{"compound": "diamond cubic Si", "space_group": "Fd-3m", "system": "Tc on Si's site, net spin 1 μB at charge 0 and 0 μB at charge -1", "method": "HSE06 + one-dimensional multiphonon theory", "remark": "other routes probably dominate; depends on where the coupling is taken; such values missed their lab check badly, and real capture can be far faster", "electron-capture cross section of the 0 charge state at 300 K, direct multiphonon process [cm²]": 3.3e-24, "electron-capture cross section of the 0 charge state at 450 K, direct multiphonon process [cm²]": 5.1e-23, "direct multiphonon electron capture coefficient at 300 K for the defect in charge state 0 [cm³/s]": 6.7e-17, "thermal activation energy of σn near 300 K, electron capture at q = 0 [eV]": 0.15}
{"compound": "wurtzite zinc oxide", "space_group": "P6₃mc, no. 186", "system": "pair made of a hydrogen interstitial defect and a vacancy on the zinc sublattice, net spin 2 μB at charge +1 and 1 μB at charge 0", "method": "HSE06 + one-dimensional multiphonon theory", "remark": "the carrier changes its orbital on the way; from an extrapolated curve; such values missed their lab check badly, and real capture can be far faster", "direct non-radiative multiphonon capture cross-section for holes at 300 K, defect initially in charge state 0 [cm²]": 8.6e-16, "direct non-radiative multiphonon capture cross-section for holes at 150 K, defect initially in charge state 0 [cm²]": 3.9e-16, "direct non-radiative multiphonon capture cross-section for holes at 450 K, defect initially in charge state 0 [cm²]": 1.2e-15, "hole trapping coefficient at 300 K via direct multiphonon emission, trap charge state 0 prior to capture [cm³/s]": 7.7e-09, "activation energy of the hole capture cross section near 300 K for charge state 0 [eV]": 0.03}
{"compound": "4H-silicon carbide", "system": "pair made of a vacancy on the carbon sublattice and a phosphorus-for-silicon substitution, on the quasi-cubic site of C and the quasi-cubic site of Si, net spin 1 μB at charge +2 and 0 μB at charge +1, in a metastable form at charge +1", "method": "r²SCAN + one-dimensional multiphonon theory with HSE06 coupling", "remark": "other routes probably dominate; such values missed their lab check badly, and real capture can be far faster", "electron-capture cross section of the +2 charge state at 300 K, direct multiphonon process [cm²]": 2.5e-24, "direct non-radiative multiphonon capture cross-section for holes at 300 K, defect initially in charge state +1 [cm²]": 8.4e-22}
{"compound": "zinc-blende ZnSe", "system": "selenium-on-zinc antisite, net spin 0 μB at charge +2 and 1 μB at charge +1", "method": "HSE06 + one-dimensional multiphonon theory", "remark": "the carrier changes its orbital on the way; such values missed their lab check badly, and real capture can be far faster", "direct non-radiative multiphonon capture cross-section for holes at 300 K, defect initially in charge state +1 [cm²]": 2.9e-19, "direct non-radiative multiphonon capture cross-section for holes at 150 K, defect initially in charge state +1 [cm²]": 2.7e-21, "direct non-radiative multiphonon capture cross-section for holes at 450 K, defect initially in charge state +1 [cm²]": 1.5e-18, "hole trapping coefficient at 300 K via direct multiphonon emission, trap charge state +1 prior to capture [cm³/s]": 3.5e-12, "activation energy of the hole capture cross section near 300 K for charge state +1 [eV]": 0.13}
{"compound": "monoclinic IGZO (InGaZnO₄)", "space_group": "P2/m, no. 10", "system": "pair made of a nitrogen-for-oxygen substitution and a magnesium-for-zinc substitution, with its cations ordered, on the O site with 2 Ga + 2 Zn neighbours at a mean 2.03 Å, net spin 1 μB at charge +2 and 0 μB at charge +1, in a metastable form at charge +2", "method": "r²SCAN + one-dimensional multiphonon theory with HSE06 coupling", "remark": "one charge is never the lowest (negative U); the pair isn't bound at some charges; from an extrapolated curve; such values missed their lab check badly, and real capture can be far faster", "direct non-radiative multiphonon capture cross-section for holes at 300 K, defect initially in charge state +1 [cm²]": 3.9e-23}
{"compound": "cubic yttrium oxide", "system": "oxygen self-interstitial, net spin 1 μB at charge -1 and 0 μB at charge -2", "method": "HISS + one-dimensional multiphonon theory with HSE06 coupling", "remark": "one charge is never the lowest (negative U); the host also self-traps holes; from an extrapolated curve; near or past the s-wave limit, so it only shows fast capture; depends on where the coupling is taken; such values missed their lab check badly, and real capture can be far faster", "direct non-radiative multiphonon capture cross-section for holes at 300 K, defect initially in charge state -2 [cm²]": 4.9e-14}
{"compound": "antiferrodistortive strontium titanate", "system": "molybdenum-for-titanium substitution, net spin 1 μB at charge +1 and 2 μB at charge 0", "method": "DD-r²SCAN + one-dimensional multiphonon theory with HSE06 coupling", "remark": "the carrier changes its orbital on the way; depends on the cell's size; may include a distortion of the host itself; from an extrapolated curve; other routes probably dominate; such values missed their lab check badly, and real capture can be far faster", "direct non-radiative multiphonon capture cross-section for holes at 300 K, defect initially in charge state 0 [cm²]": 4.3e-23}
{"compound": "baddeleyite (zirconia)", "system": "oxygen self-interstitial, net spin 1 μB at charge -1 and 0 μB at charge -2", "method": "r²SCAN + one-dimensional multiphonon theory with HSE06 coupling", "remark": "one charge is never the lowest (negative U); the host also self-traps holes; from an extrapolated curve; near or past the s-wave limit, so it only shows fast capture; such values missed their lab check badly, and real capture can be far faster", "direct non-radiative multiphonon capture cross-section for holes at 300 K, defect initially in charge state -2 [cm²]": 5.9e-14}